First-principles data

AuBa$_{2}$N (R$\bar{3}$m) by WC (remark: doubtful) → hole conductivity effective mass (directional harmonic mean) 0.475 mₑ